AlGa2N2Sb in Imm2 was studied in LAK, where its N(E) within ~0.2 eV of EF equals 0.173 states/eV per atom.
BaMnSb in P4/nmm was studied in DFT (PBEsol) (remark: not the ground state), where its N(E) within ~0.2 eV of EF equals 0.729 states/eV per atom, its degree of spin polarisation around EF equals -80.78 %, its maximum spin magnetic moment on a single atom equals 3.635 μB, its magnetocrystalline anisotropy energy density (positive for an easy axis) equals 0.583 MJ/m³ and its orbital moment of the most magnetic element equals 0.043 μB.